Relaxed structures from a DFT study of these cases:
- an N vacancy with added F near the interface of pseudomorphic Al0.25Ga0.75N on GaN(0001)
- an N vacancy near the interface of pseudomorphic Al0.25Ga0.75N on GaN(0001)

They can include metastable forms and reference structures, such as a clean host or a free molecule. Learned potentials proposed many of the starting structures, and made any amorphous part.

A periodic cell (Al20FGa140N159), relaxed in r2SCAN:
320
Lattice="12.7344 0 0 0 11.0283 0 0 0 25.7721" pbc="T T T"
N 3.181 1.84 0.668
N 6.364 1.842 0.713
N 9.546 1.84 0.668
N 12.731 1.842 0.714
N 1.587 4.596 0.713
N 4.774 4.596 0.713
N 7.953 4.596 0.713
N 11.141 4.596 0.713
N 3.181 7.356 0.713
N 6.364 7.355 0.668
N 9.547 7.356 0.713
N 12.731 7.353 0.667
N 1.591 10.11 0.713
N 4.771 10.11 0.713
N 7.956 10.11 0.713
N 11.136 10.11 0.714
Ga 1.594 0.924 1.335
Ga 4.768 0.923 1.336
Ga 7.959 0.923 1.336
Ga 11.133 0.924 1.335
Ga 3.181 3.673 1.335
Ga 6.364 3.678 1.348
Ga 9.546 3.673 1.335
Ga 12.731 3.678 1.348
Ga 1.584 6.438 1.335
Ga 4.778 6.438 1.336
Ga 7.949 6.438 1.336
Ga 11.143 6.438 1.335
Ga 3.182 9.192 1.347
Ga 6.364 9.186 1.338
Ga 9.546 9.192 1.347
Ga 12.731 9.186 1.333
N 1.591 0.919 3.291
N 4.772 0.919 3.291
N 7.955 0.919 3.291
N 11.136 0.92 3.292
N 3.181 3.675 3.291
N 6.364 3.675 3.299
N 9.546 3.675 3.291
N 12.731 3.676 3.3
N 1.588 6.434 3.292
N 4.776 6.434 3.292
N 7.952 6.434 3.292
N 11.139 6.434 3.291
N 3.183 9.19 3.297
N 6.363 9.188 3.294
N 9.544 9.189 3.298
N 12.731 9.187 3.287
Ga 3.183 1.838 3.925
Ga 6.363 1.837 3.931
Ga 9.543 1.838 3.925
Ga 12.731 1.836 3.925
Ga 1.59 4.595 3.926
Ga 4.773 4.596 3.927
Ga 7.954 4.596 3.928
Ga 11.137 4.595 3.926
Ga 3.183 7.351 3.926
Ga 6.364 7.352 3.935
Ga 9.545 7.351 3.927
Ga 12.73 7.352 3.926
Ga 1.588 10.106 3.922
Ga 4.774 10.11 3.93
Ga 7.954 10.11 3.93
Ga 11.139 10.106 3.921
N 3.186 1.836 5.876
N 6.363 1.838 5.887
N 9.54 1.837 5.877
N 12.731 1.832 5.884
N 1.591 4.593 5.884
N 4.776 4.594 5.882
N 7.953 4.595 5.884
N 11.137 4.593 5.884
N 9.543 7.349 5.882
N 3.185 7.35 5.88
N 6.364 7.351 5.889
N 12.73 7.351 5.878
N 1.59 10.1 5.875
N 4.774 10.109 5.886
N 7.954 10.108 5.885
N 11.137 10.1 5.874
Ga 1.599 0.909 6.499
Ga 4.773 0.918 6.525
Ga 7.952 0.917 6.523
Ga 11.127 0.909 6.497
Ga 3.188 3.671 6.51
Ga 6.364 3.675 6.527
Ga 9.541 3.673 6.513
Ga 12.731 3.674 6.511
Ga 1.59 6.438 6.507
Ga 4.773 6.429 6.524
Ga 7.954 6.43 6.525
Ga 11.137 6.436 6.511
Ga 3.184 9.187 6.519
Ga 6.363 9.189 6.525
Ga 9.544 9.186 6.519
Ga 12.73 9.189 6.514
N 1.608 0.9 8.447
N 11.115 0.899 8.444
N 4.771 0.919 8.481
N 7.952 0.918 8.478
N 3.192 3.668 8.463
N 6.365 3.675 8.485
N 9.54 3.671 8.468
N 12.732 3.668 8.481
N 1.591 6.444 8.458
N 4.774 6.426 8.479
N 7.954 6.427 8.48
N 11.136 6.437 8.465
N 3.186 9.185 8.475
N 6.363 9.188 8.479
N 9.541 9.183 8.476
N 12.73 9.188 8.469
Ga 12.728 1.782 9.026
Ga 3.178 1.836 9.117
Ga 6.363 1.836 9.122
Ga 9.544 1.836 9.11
Ga 1.617 4.61 9.063
Ga 4.773 4.59 9.127
Ga 7.955 4.592 9.126
Ga 11.118 4.604 9.076
Ga 3.186 7.349 9.113
Ga 6.364 7.349 9.118
Ga 9.543 7.348 9.117
Ga 12.73 7.351 9.107
Ga 1.592 10.098 9.108
Ga 4.774 10.11 9.118
Ga 7.953 10.109 9.117
Ga 11.134 10.097 9.106
N 12.723 1.759 10.958
N 1.605 4.612 11.022
N 3.167 1.843 11.075
N 6.363 1.837 11.076
N 9.552 1.843 11.065
N 4.762 4.588 11.084
N 7.969 4.591 11.083
N 11.137 4.598 11.053
N 3.183 7.342 11.066
N 9.548 7.341 11.069
N 12.729 7.348 11.057
N 6.364 7.352 11.07
N 1.591 10.093 11.063
N 4.774 10.114 11.074
N 7.954 10.114 11.072
N 11.137 10.095 11.063
Ga 0.007 3.631 11.352
Ga 1.588 0.899 11.705
Ga 4.767 0.926 11.717
Ga 7.959 0.925 11.716
Ga 11.134 0.906 11.68
Ga 3.161 3.68 11.747
Ga 6.365 3.678 11.714
Ga 9.562 3.676 11.745
Ga 1.583 6.439 11.709
Ga 4.775 6.429 11.717
Ga 7.955 6.432 11.719
Ga 11.144 6.439 11.732
Ga 3.187 9.181 11.7
Ga 6.364 9.191 11.716
Ga 9.542 9.183 11.7
Ga 12.732 9.182 11.709
F 0.53 3.033 13.1
N 3.211 9.171 13.645
N 9.533 9.205 13.645
N 1.663 0.843 13.68
N 11.116 0.93 13.652
N 4.744 0.956 13.676
N 8.005 0.963 13.675
N 3.108 3.676 13.707
N 6.37 3.692 13.659
N 9.627 3.676 13.695
N 4.81 6.448 13.674
N 1.561 6.498 13.66
N 7.923 6.458 13.676
N 11.149 6.515 13.673
N 6.369 9.165 13.675
N 12.732 9.165 13.67
Ga 0.028 1.609 14.342
Al 3.172 1.853 14.282
Ga 6.372 1.856 14.291
Al 9.572 1.874 14.282
Ga 4.746 4.594 14.295
Ga 7.993 4.603 14.294
Ga 11.351 4.642 14.347
Ga 1.41 4.662 14.348
Ga 3.196 7.342 14.294
Al 6.365 7.356 14.28
Ga 9.536 7.364 14.297
Al 12.721 7.369 14.278
Ga 1.623 10.047 14.301
Ga 4.778 10.122 14.291
Ga 7.955 10.132 14.291
Ga 11.126 10.088 14.287
N 3.181 1.847 16.177
N 0.005 1.881 16.239
N 6.366 1.884 16.248
N 9.553 1.853 16.175
N 7.921 4.588 16.25
N 6.362 7.362 16.174
N 12.729 7.364 16.177
N 4.742 10.101 16.248
N 7.985 10.107 16.247
N 11.108 10.104 16.245
N 1.567 4.596 16.305
N 4.803 4.584 16.252
N 11.141 4.611 16.328
N 3.182 7.394 16.251
N 9.54 7.408 16.254
N 1.624 10.089 16.258
Al 6.364 3.688 16.847
Al 12.718 3.705 16.846
Ga 1.615 0.922 16.867
Ga 4.77 0.932 16.852
Ga 7.964 0.937 16.852
Ga 11.121 0.931 16.865
Ga 3.184 3.68 16.859
Ga 9.54 3.688 16.864
Ga 4.779 6.442 16.856
Ga 7.949 6.446 16.855
Ga 1.582 6.458 16.873
Ga 11.135 6.461 16.875
Al 3.188 9.193 16.856
Ga 6.365 9.192 16.852
Al 9.542 9.204 16.852
Ga 12.73 9.19 16.859
N 6.363 3.685 18.74
N 12.73 3.676 18.744
N 3.183 9.197 18.746
N 9.547 9.202 18.743
N 1.623 0.944 18.815
N 4.74 0.945 18.81
N 7.989 0.947 18.81
N 11.107 0.947 18.813
N 3.183 3.643 18.818
N 9.539 3.642 18.825
N 1.554 6.466 18.826
N 4.805 6.459 18.813
N 7.922 6.461 18.813
N 11.171 6.472 18.831
N 6.364 9.16 18.809
N 12.73 9.162 18.815
Al 3.184 1.846 19.418
Al 9.545 1.847 19.419
Ga 6.365 1.854 19.413
Ga 12.732 1.853 19.421
Ga 1.582 4.597 19.411
Ga 4.778 4.598 19.417
Ga 7.947 4.6 19.419
Ga 11.142 4.6 19.409
Ga 3.183 7.365 19.422
Al 6.364 7.36 19.414
Ga 9.544 7.37 19.421
Al 12.73 7.364 19.427
Ga 1.596 10.111 19.419
Ga 4.769 10.114 19.416
Ga 7.96 10.116 19.415
Ga 11.133 10.113 19.419
N 3.181 1.843 21.305
N 9.548 1.842 21.307
N 6.363 7.359 21.303
N 12.732 7.361 21.312
N 6.364 1.882 21.372
N 12.731 1.88 21.376
N 1.555 4.582 21.372
N 4.805 4.582 21.375
N 7.921 4.583 21.377
N 11.172 4.582 21.372
N 3.182 7.396 21.377
N 9.544 7.398 21.378
N 1.622 10.096 21.375
N 4.74 10.096 21.373
N 7.988 10.097 21.373
N 11.106 10.097 21.375
Ga 1.596 0.928 21.978
Ga 4.767 0.928 21.976
Ga 7.961 0.929 21.977
Ga 11.132 0.928 21.979
Ga 3.179 3.675 21.975
Al 6.363 3.682 21.978
Ga 9.547 3.675 21.974
Al 12.73 3.683 21.975
Ga 1.583 6.441 21.977
Ga 4.78 6.442 21.977
Ga 7.947 6.443 21.978
Ga 11.144 6.442 21.975
Al 3.181 9.196 21.978
Ga 6.364 9.188 21.976
Al 9.546 9.197 21.979
Ga 12.731 9.19 21.98
N 1.623 0.943 23.933
N 4.737 0.943 23.932
N 7.99 0.943 23.933
N 11.104 0.943 23.934
N 3.18 3.64 23.932
N 9.547 3.64 23.932
N 6.363 3.68 23.87
N 12.731 3.68 23.869
N 1.554 6.457 23.933
N 4.807 6.457 23.933
N 7.92 6.457 23.933
N 11.173 6.457 23.932
N 3.18 9.194 23.87
N 6.364 9.154 23.932
N 9.547 9.195 23.87
N 12.731 9.155 23.935
Al 3.181 1.842 24.542
Ga 6.364 1.846 24.533
Al 9.547 1.842 24.542
Ga 12.731 1.847 24.533
Ga 1.585 4.596 24.532
Ga 4.776 4.597 24.533
Ga 7.952 4.597 24.532
Ga 11.142 4.597 24.532
Ga 3.18 7.36 24.533
Al 6.364 7.356 24.543
Ga 9.547 7.36 24.533
Al 12.731 7.355 24.541
Ga 1.593 10.111 24.534
Ga 4.769 10.111 24.533
Ga 7.958 10.111 24.534
Ga 11.135 10.111 24.534

A periodic cell (Al20FGa140N159, charge +1, net moment 1 μB), relaxed in r2SCAN:
320
Lattice="12.7344 0 0 0 11.0283 0 0 0 25.7721" pbc="T T T"
N 3.18 1.84 0.67
N 6.364 1.841 0.715
N 9.548 1.84 0.67
N 12.731 1.842 0.716
N 1.587 4.595 0.716
N 4.773 4.596 0.715
N 7.954 4.596 0.715
N 11.141 4.595 0.716
N 3.18 7.355 0.715
N 6.364 7.354 0.67
N 9.548 7.355 0.715
N 12.731 7.353 0.67
N 1.59 10.11 0.715
N 4.771 10.11 0.714
N 7.957 10.11 0.715
N 11.137 10.11 0.716
Ga 1.593 0.923 1.338
Ga 4.767 0.923 1.337
Ga 7.96 0.923 1.337
Ga 11.134 0.924 1.339
Ga 3.18 3.672 1.338
Ga 6.364 3.677 1.349
Ga 9.547 3.672 1.338
Ga 1.583 6.437 1.338
Ga 4.777 6.438 1.337
Ga 7.95 6.438 1.337
Ga 11.144 6.437 1.338
Ga 3.181 9.192 1.349
Ga 6.364 9.186 1.338
Ga 9.547 9.192 1.349
Ga 12.731 9.186 1.337
Ga 12.731 3.678 1.351
N 1.591 0.921 3.296
N 4.772 0.92 3.293
N 7.958 0.92 3.294
N 11.139 0.921 3.296
N 3.182 3.675 3.296
N 6.365 3.676 3.301
N 9.549 3.675 3.295
N 12.732 3.677 3.305
N 1.588 6.435 3.296
N 4.776 6.435 3.293
N 7.954 6.435 3.294
N 11.142 6.434 3.296
N 3.182 9.191 3.301
N 6.365 9.189 3.294
N 9.548 9.191 3.301
N 12.732 9.189 3.293
Ga 3.183 1.838 3.928
Ga 6.365 1.838 3.927
Ga 9.547 1.838 3.928
Ga 12.732 1.837 3.928
Ga 1.591 4.596 3.928
Ga 4.774 4.597 3.925
Ga 7.957 4.597 3.926
Ga 11.14 4.596 3.928
Ga 3.183 7.352 3.925
Ga 6.365 7.353 3.93
Ga 9.547 7.352 3.926
Ga 12.732 7.353 3.928
Ga 1.589 10.109 3.925
Ga 4.775 10.111 3.927
Ga 7.956 10.111 3.927
Ga 11.141 10.109 3.925
N -0.001 1.837 5.891
N 3.185 1.837 5.884
N 6.367 1.838 5.886
N 9.548 1.838 5.885
N 1.592 4.595 5.891
N 4.777 4.596 5.883
N 7.958 4.596 5.884
N 11.142 4.595 5.891
N 3.185 7.353 5.883
N 6.367 7.353 5.887
N 9.548 7.352 5.884
N 12.733 7.353 5.885
N 1.591 10.106 5.883
N 4.776 10.11 5.885
N 7.957 10.11 5.886
N 11.141 10.107 5.883
Ga 1.596 0.915 6.508
Ga 4.777 0.918 6.517
Ga 7.956 0.918 6.517
Ga 11.136 0.915 6.508
Ga -0.001 3.676 6.515
Ga 3.19 3.674 6.508
Ga 6.368 3.676 6.516
Ga 9.546 3.675 6.511
Ga 1.593 6.439 6.508
Ga 4.776 6.433 6.515
Ga 7.957 6.433 6.516
Ga 11.14 6.437 6.511
Ga 3.185 9.19 6.515
Ga 6.367 9.191 6.517
Ga 9.548 9.19 6.516
Ga 12.733 9.191 6.515
N 1.601 0.91 8.468
N 4.777 0.919 8.476
N 7.958 0.919 8.476
N 11.133 0.911 8.468
N 0.002 3.674 8.495
N 3.195 3.672 8.468
N 6.37 3.675 8.477
N 9.546 3.674 8.473
N 1.594 6.443 8.467
N 4.777 6.432 8.474
N 7.958 6.432 8.475
N 11.14 6.438 8.473
N -0.001 9.19 8.475
N 3.187 9.19 8.476
N 6.367 9.19 8.475
N 9.547 9.189 8.477
Ga 0.001 1.805 9.065
Ga 3.188 1.835 9.104
Ga 6.368 1.837 9.109
Ga 9.547 1.837 9.104
Ga 1.619 4.609 9.066
Ga 4.782 4.597 9.105
Ga 7.957 4.598 9.109
Ga 11.123 4.606 9.079
Ga 3.19 7.354 9.104
Ga 6.368 7.354 9.106
Ga 9.545 7.353 9.108
Ga 12.733 7.353 9.103
Ga 1.594 10.102 9.105
Ga 4.779 10.11 9.108
Ga 7.956 10.11 9.108
Ga 11.14 10.102 9.105
N 0.002 1.806 11.041
N 1.618 4.607 11.042
N 3.182 1.838 11.067
N 6.369 1.836 11.069
N 9.552 1.841 11.064
N 4.779 4.597 11.066
N 7.966 4.598 11.068
N 11.137 4.599 11.069
N 3.186 7.347 11.065
N 9.55 7.347 11.068
N 12.732 7.348 11.063
N 6.367 7.354 11.063
N 1.59 10.103 11.066
N 4.778 10.112 11.067
N 7.956 10.112 11.068
N 11.144 10.105 11.068
Ga 0.016 3.665 11.415
Ga 1.604 0.905 11.699
Ga 4.78 0.918 11.706
Ga 7.959 0.919 11.708
Ga 11.131 0.912 11.688
Ga 3.2 3.672 11.7
Ga 6.373 3.676 11.692
Ga 9.543 3.672 11.716
Ga 1.591 6.443 11.687
Ga 4.782 6.434 11.703
Ga 7.954 6.435 11.708
Ga 11.139 6.443 11.715
Ga -0.001 9.186 11.705
Ga 3.189 9.188 11.688
Ga 6.368 9.19 11.706
Ga 9.544 9.189 11.691
F 0.489 3.379 13.38
N 6.372 3.673 13.64
N 3.194 9.182 13.637
N 9.537 9.201 13.64
N 1.642 0.896 13.669
N 4.748 0.937 13.667
N 7.995 0.943 13.669
N 11.11 0.938 13.657
N 3.218 3.642 13.669
N 9.525 3.648 13.672
N 4.807 6.449 13.667
N 1.556 6.452 13.656
N 7.918 6.456 13.669
N 11.146 6.48 13.671
N -0.001 9.147 13.669
N 6.366 9.159 13.667
Ga 0.011 1.633 14.344
Al 3.195 1.831 14.279
Ga 6.371 1.84 14.289
Al 9.545 1.852 14.283
Ga 4.811 4.598 14.292
Ga 7.942 4.605 14.296
Ga 11.078 4.639 14.343
Ga 1.76 4.684 14.343
Al 12.717 7.346 14.282
Ga 3.203 7.365 14.288
Al 6.364 7.36 14.276
Ga 9.523 7.371 14.295
Ga 1.608 10.068 14.292
Ga 4.78 10.112 14.288
Ga 7.951 10.12 14.29
Ga 11.128 10.083 14.287
N 3.179 1.839 16.168
N 9.545 1.846 16.172
N 6.361 1.879 16.243
N 12.732 1.878 16.235
N 1.553 4.576 16.237
N 4.798 4.58 16.245
N 7.913 4.584 16.248
N 3.174 7.387 16.24
N 6.358 7.356 16.168
N 9.537 7.4 16.247
N 12.724 7.355 16.171
N 1.618 10.091 16.245
N 4.738 10.093 16.242
N 7.982 10.098 16.243
N 11.106 10.098 16.24
N 11.134 4.6 16.294
Al 12.708 3.69 16.836
Ga 1.61 0.918 16.867
Ga 4.77 0.921 16.855
Ga 7.956 0.926 16.856
Ga 11.113 0.924 16.866
Ga 3.191 3.66 16.868
Al 6.359 3.679 16.855
Ga 9.521 3.671 16.876
Ga 4.777 6.44 16.858
Ga 7.942 6.443 16.86
Ga 1.573 6.455 16.867
Ga 11.131 6.462 16.876
Al 3.181 9.191 16.853
Ga 6.361 9.186 16.855
Al 9.538 9.199 16.853
Ga 12.727 9.188 16.858
N 6.358 3.679 18.741
N 12.728 3.679 18.724
N 3.177 9.192 18.738
N 9.544 9.197 18.739
N 1.619 0.941 18.809
N 4.736 0.941 18.806
N 7.985 0.942 18.808
N 11.104 0.943 18.809
N 3.176 3.64 18.809
N 9.537 3.639 18.821
N 1.55 6.454 18.809
N 4.801 6.455 18.808
N 7.918 6.457 18.811
N 11.167 6.463 18.821
N 6.361 9.155 18.807
N 12.728 9.156 18.807
Al 3.18 1.84 19.42
Ga 6.361 1.848 19.42
Al 9.541 1.84 19.423
Ga 12.729 1.851 19.419
Ga 1.576 4.592 19.419
Ga 4.776 4.596 19.422
Ga 7.942 4.597 19.425
Ga 11.14 4.596 19.415
Ga 3.179 7.362 19.421
Al 6.36 7.357 19.418
Ga 9.54 7.367 19.425
Al 12.727 7.358 19.423
Ga 1.592 10.107 19.421
Ga 4.764 10.108 19.419
Ga 7.957 10.11 19.419
Ga 11.13 10.108 19.422
N 3.178 1.841 21.302
N 9.546 1.839 21.305
N 6.361 7.355 21.302
N 12.73 7.356 21.305
N 6.361 1.879 21.372
N 12.729 1.88 21.369
N 1.552 4.578 21.369
N 4.801 4.579 21.372
N 7.919 4.58 21.376
N 11.171 4.579 21.369
N 3.177 7.393 21.372
N 9.544 7.394 21.375
N 1.619 10.094 21.372
N 4.736 10.093 21.371
N 7.986 10.093 21.372
N 11.105 10.093 21.372
Ga 1.593 0.926 21.98
Ga 4.764 0.925 21.98
Ga 7.959 0.925 21.981
Ga 11.131 0.926 21.981
Ga 3.177 3.671 21.98
Al 6.361 3.678 21.982
Ga 9.545 3.672 21.979
Al 12.728 3.679 21.98
Ga 1.58 6.439 21.981
Ga 4.777 6.44 21.981
Ga 7.945 6.441 21.982
Ga 11.143 6.44 21.979
Al 3.178 9.193 21.98
Ga 6.361 9.185 21.98
Al 9.544 9.194 21.982
Ga 12.729 9.186 21.982
N 1.622 0.942 23.932
N 4.736 0.941 23.932
N 7.989 0.941 23.933
N 11.104 0.942 23.933
N 3.178 3.638 23.932
N 9.546 3.638 23.932
N 6.362 3.678 23.87
N 12.729 3.678 23.869
N 1.552 6.455 23.933
N 4.805 6.456 23.933
N 7.919 6.456 23.934
N 11.173 6.455 23.932
N 3.179 9.192 23.869
N 6.362 9.152 23.932
N 9.546 9.193 23.871
N 12.73 9.152 23.934
Al 3.179 1.84 24.545
Ga 6.362 1.845 24.536
Al 9.546 1.841 24.545
Ga 12.73 1.845 24.537
Ga 1.583 4.595 24.537
Ga 4.774 4.595 24.536
Ga 7.95 4.595 24.536
Ga 11.142 4.595 24.537
Ga 3.179 7.359 24.536
Al 6.362 7.355 24.545
Ga 9.546 7.359 24.536
Al 12.73 7.354 24.545
Ga 1.591 10.109 24.536
Ga 4.767 10.109 24.536
Ga 7.958 10.109 24.537
Ga 11.134 10.11 24.537

A periodic cell (Al20FGa140N159), relaxed in r2SCAN:
320
Lattice="12.7344 0 0 0 11.0283 0 0 0 25.7721" pbc="T T T"
N 0.001 1.842 0.713
N 3.185 1.84 0.668
N 6.368 1.842 0.712
N 9.551 1.84 0.668
N 1.591 4.595 0.713
N 4.778 4.596 0.713
N 7.957 4.596 0.713
N 11.145 4.595 0.713
N 0.001 7.353 0.667
N 3.185 7.355 0.713
N 6.368 7.354 0.668
N 9.551 7.355 0.713
N 1.595 10.11 0.714
N 4.775 10.11 0.713
N 7.96 10.11 0.713
N 11.141 10.11 0.713
Ga 1.598 0.923 1.335
Ga 4.772 0.923 1.336
Ga 7.963 0.923 1.335
Ga 11.138 0.923 1.335
Ga 0.001 3.678 1.347
Ga 3.185 3.672 1.335
Ga 6.367 3.677 1.348
Ga 9.551 3.672 1.335
Ga 1.588 6.437 1.335
Ga 4.782 6.437 1.336
Ga 7.954 6.437 1.336
Ga 11.148 6.437 1.335
Ga 0 9.185 1.332
Ga 3.186 9.191 1.347
Ga 6.368 9.186 1.338
Ga 9.55 9.191 1.347
N 1.595 0.919 3.292
N 4.777 0.919 3.291
N 7.959 0.919 3.29
N 11.141 0.919 3.291
N 0 3.676 3.3
N 3.185 3.675 3.291
N 6.367 3.675 3.299
N 9.55 3.674 3.291
N 1.592 6.433 3.291
N 4.779 6.434 3.292
N 7.956 6.434 3.291
N 11.144 6.434 3.291
N 0 9.187 3.287
N 3.187 9.189 3.297
N 6.368 9.187 3.294
N 9.549 9.19 3.297
Ga 0.001 1.836 3.925
Ga 3.188 1.838 3.925
Ga 6.368 1.837 3.93
Ga 9.548 1.837 3.925
Ga 1.594 4.595 3.926
Ga 4.777 4.596 3.928
Ga 7.958 4.596 3.927
Ga 11.141 4.595 3.926
Ga 0.001 7.352 3.925
Ga 3.187 7.35 3.926
Ga 6.368 7.352 3.934
Ga 9.548 7.351 3.925
Ga 1.593 10.105 3.921
Ga 4.778 10.109 3.929
Ga 7.958 10.11 3.929
Ga 11.143 10.105 3.921
N 0.001 1.831 5.883
N 3.191 1.837 5.877
N 6.369 1.837 5.887
N 9.546 1.835 5.876
N 1.594 4.593 5.884
N 4.779 4.594 5.883
N 7.956 4.594 5.882
N 11.141 4.593 5.884
N 3.188 7.349 5.882
N 9.546 7.35 5.88
N 0.002 7.351 5.878
N 6.368 7.35 5.889
N 1.595 10.099 5.874
N 4.778 10.108 5.885
N 7.958 10.109 5.885
N 11.142 10.1 5.875
Ga 1.604 0.908 6.497
Ga 4.779 0.917 6.523
Ga 7.958 0.917 6.525
Ga 11.132 0.909 6.499
Ga 0.001 3.674 6.511
Ga 3.19 3.672 6.512
Ga 6.367 3.675 6.526
Ga 9.544 3.671 6.51
Ga 1.594 6.435 6.511
Ga 4.777 6.429 6.525
Ga 7.958 6.429 6.524
Ga 11.141 6.438 6.506
Ga 0.001 9.188 6.514
Ga 3.188 9.186 6.519
Ga 6.368 9.188 6.524
Ga 9.548 9.187 6.519
N 1.616 0.898 8.443
N 11.123 0.899 8.447
N 4.779 0.917 8.478
N 7.96 0.919 8.481
N -0.001 3.668 8.481
N 3.191 3.671 8.467
N 6.366 3.674 8.485
N 9.539 3.668 8.462
N 1.595 6.437 8.465
N 4.777 6.427 8.479
N 7.957 6.425 8.479
N 11.141 6.444 8.457
N 0.001 9.187 8.469
N 3.19 9.183 8.475
N 6.368 9.187 8.479
N 9.545 9.185 8.475
Ga 0.003 1.782 9.025
Ga 3.187 1.836 9.109
Ga 6.369 1.835 9.121
Ga 9.553 1.836 9.117
Ga 1.613 4.604 9.075
Ga 4.776 4.592 9.126
Ga 7.959 4.59 9.126
Ga 11.114 4.61 9.062
Ga 3.189 7.348 9.117
Ga 6.368 7.349 9.117
Ga 9.546 7.349 9.113
Ga 0.001 7.35 9.107
Ga 1.597 10.097 9.106
Ga 4.779 10.108 9.117
Ga 7.957 10.109 9.118
Ga 11.139 10.097 9.108
N 0.008 1.759 10.958
N 11.127 4.612 11.021
N 3.18 1.843 11.065
N 6.368 1.837 11.076
N 9.565 1.843 11.075
N 1.594 4.598 11.053
N 4.763 4.591 11.083
N 7.97 4.588 11.084
N 0.003 7.348 11.057
N 3.183 7.341 11.069
N 9.549 7.342 11.066
N 6.367 7.351 11.07
N 1.594 10.095 11.063
N 4.778 10.114 11.072
N 7.957 10.114 11.073
N 11.14 10.093 11.063
Ga 12.724 3.632 11.351
Ga 1.597 0.906 11.679
Ga 4.772 0.925 11.716
Ga 7.965 0.925 11.717
Ga 11.143 0.898 11.705
Ga 3.169 3.676 11.745
Ga 6.366 3.678 11.714
Ga 9.57 3.68 11.746
Ga 1.588 6.439 11.732
Ga 4.776 6.432 11.719
Ga 7.957 6.429 11.717
Ga 11.148 6.439 11.708
Ga -0.001 9.182 11.708
Ga 3.189 9.183 11.7
Ga 6.367 9.19 11.715
Ga 9.544 9.18 11.7
F 12.196 3.035 13.097
N 3.198 9.206 13.645
N 9.52 9.169 13.645
N 11.069 0.843 13.68
N 1.615 0.931 13.652
N 4.727 0.963 13.675
N 7.988 0.956 13.676
N 3.104 3.676 13.694
N 6.361 3.691 13.658
N 9.623 3.676 13.707
N 7.921 6.447 13.674
N 1.583 6.515 13.673
N 4.808 6.458 13.675
N 11.172 6.496 13.66
N 6.362 9.165 13.675
N 12.733 9.164 13.67
Ga 12.704 1.612 14.341
Al 3.159 1.874 14.281
Ga 6.36 1.855 14.291
Al 9.56 1.852 14.281
Ga 1.38 4.641 14.346
Ga 4.737 4.603 14.294
Ga 7.985 4.593 14.295
Ga 11.321 4.661 14.348
Ga 9.536 7.341 14.293
Al 0.011 7.369 14.278
Ga 3.195 7.364 14.297
Al 6.367 7.356 14.28
Ga 11.108 10.047 14.3
Ga 1.605 10.088 14.287
Ga 4.776 10.132 14.291
Ga 7.954 10.121 14.291
N 9.55 1.846 16.176
N 3.178 1.853 16.175
N 6.365 1.883 16.248
N 12.726 1.88 16.239
N 4.81 4.588 16.25
N 0.003 7.364 16.177
N 6.369 7.361 16.174
N 1.623 10.104 16.245
N 4.746 10.107 16.247
N 7.989 10.101 16.248
N 1.59 4.611 16.328
N 7.928 4.584 16.252
N 11.165 4.596 16.305
N 3.191 7.408 16.254
N 9.549 7.394 16.251
N 11.107 10.089 16.258
Al 0.013 3.704 16.846
Al 6.367 3.687 16.846
Ga 1.61 0.931 16.865
Ga 4.768 0.936 16.852
Ga 7.961 0.931 16.852
Ga 11.117 0.921 16.867
Ga 3.191 3.688 16.865
Ga 9.547 3.679 16.858
Ga 4.782 6.446 16.855
Ga 7.952 6.441 16.855
Ga 1.597 6.461 16.875
Ga 11.149 6.458 16.872
Ga 0.001 9.19 16.859
Al 3.189 9.204 16.851
Ga 6.366 9.192 16.852
Al 9.543 9.193 16.855
N 0.001 3.675 18.744
N 6.368 3.684 18.74
N 3.184 9.202 18.742
N 9.548 9.196 18.745
N 1.624 0.947 18.813
N 4.742 0.946 18.81
N 7.991 0.945 18.81
N 11.108 0.943 18.815
N 3.192 3.642 18.825
N 9.547 3.642 18.818
N 1.56 6.471 18.831
N 4.809 6.46 18.813
N 7.926 6.459 18.812
N 11.177 6.466 18.825
N 0.001 9.162 18.815
N 6.366 9.159 18.809
Al 3.187 1.846 19.419
Al 9.547 1.845 19.417
Ga -0.001 1.853 19.421
Ga 6.367 1.854 19.413
Ga 1.589 4.599 19.409
Ga 4.784 4.6 19.419
Ga 7.953 4.598 19.416
Ga 11.149 4.597 19.411
Al 0.002 7.364 19.426
Ga 3.188 7.37 19.421
Al 6.368 7.359 19.414
Ga 9.549 7.365 19.421
Ga 1.599 10.113 19.419
Ga 4.771 10.115 19.415
Ga 7.962 10.114 19.416
Ga 11.135 10.11 19.419
N 3.184 1.841 21.307
N 9.551 1.842 21.305
N 0 7.36 21.312
N 6.368 7.359 21.303
N 0 1.88 21.376
N 6.367 1.882 21.372
N 1.56 4.582 21.372
N 4.811 4.583 21.377
N 7.926 4.582 21.374
N 11.176 4.582 21.372
N 3.187 7.398 21.378
N 9.55 7.396 21.377
N 1.625 10.096 21.375
N 4.743 10.096 21.372
N 7.992 10.096 21.373
N 11.109 10.095 21.375
Ga 1.599 0.928 21.979
Ga 4.77 0.928 21.977
Ga 7.965 0.928 21.976
Ga 11.136 0.928 21.978
Al 0.001 3.682 21.975
Ga 3.184 3.675 21.974
Al 6.368 3.682 21.978
Ga 9.552 3.675 21.974
Ga 1.587 6.442 21.975
Ga 4.784 6.443 21.977
Ga 7.952 6.442 21.977
Ga 11.149 6.441 21.976
Ga 0 9.19 21.98
Al 3.185 9.197 21.979
Ga 6.367 9.188 21.975
Al 9.55 9.196 21.978
N 1.627 0.943 23.934
N 4.742 0.943 23.932
N 7.994 0.943 23.932
N 11.108 0.943 23.933
N 3.184 3.639 23.931
N 9.551 3.639 23.931
N 0 3.68 23.868
N 6.368 3.679 23.869
N 1.558 6.457 23.932
N 4.811 6.457 23.933
N 7.924 6.457 23.933
N 11.177 6.457 23.933
N 0 9.155 23.935
N 3.184 9.195 23.87
N 6.367 9.153 23.931
N 9.551 9.194 23.87
Ga 0 1.847 24.533
Al 3.185 1.842 24.542
Ga 6.368 1.846 24.533
Al 9.551 1.842 24.542
Ga 1.589 4.596 24.532
Ga 4.78 4.596 24.532
Ga 7.956 4.596 24.533
Ga 11.147 4.596 24.532
Al 0.001 7.355 24.541
Ga 3.185 7.36 24.532
Al 6.368 7.356 24.543
Ga 9.551 7.36 24.533
Ga 1.597 10.111 24.534
Ga 4.773 10.111 24.533
Ga 7.962 10.111 24.533
Ga 11.138 10.111 24.534
